Simulation summary

With r2SCAN+rVV10, we obtain for KPdVO$_4$ in P$\bar{1}$ a formation energy of -1.91 eV/atom. With DFT (r2SCAN), we obtain for zinc germanium phosphide in P$\bar{4}$2c a formation energy of -0.27 eV/atom. In experiments on ZnGeP2 (I-42d), the formation enthalpy is -96.7 kJ/mol. Calculations on MgCu2SiTe4 in Pmn21 with r2SCAN+rVV10 yield a density of 5.22 g/cm³ and a cohesive energy of 3.43 eV/atom. With DFT (r2SCAN), we obtain for Cd2Al2S5 in P-3m1 a volume of 21.6 Å³/atom. With DFT (r2SCAN), we obtain for TiMoN2 in Imm2 a volume of 9.8 Å³/atom. Calculations on Ti$_{47}$RuBeGe$_{47}$ in Pm with DFT (r2SCAN) yield a formation energy of -0.61 eV/atom. Calculations on LaPaO4 in I41/amd (ion: O, by: vacancy, directions: 3) with a search for hops corrected in HSE06 (with a learned potential, which alone relaxed some or all structures) yield a migration barrier for O by vacancies in all three directions, by HSE06 of 0.34 eV. Calculations on the (010) facet of HgBe$_2$Te$_3$ in Pmn2$_1$ with r2SCAN+rVV10 yield a surface energy of 0.30 J/m2. With hybrid DFT (HSE06), we obtain for LiMgCd$_4$Zn$_5$InS$_{12}$ in P2/m a calculated least direct gap of 2.72 eV and a calculated band gap with spin-orbit coupling of 2.71 eV. With DFT (r2SCAN), we obtain for RbCa23Zr3TaO32 in Amm2 a bulk modulus of 105 GPa. Calculations on RbSeS in C2/c with r2SCAN+rVV10 yield a bulk modulus of 14 GPa. With DFT (r2SCAN), we obtain for Mn3Ni3Al2 in R3m (remark: the magnetic order is undecided) a magnetic moment of 0.70 μB/atom.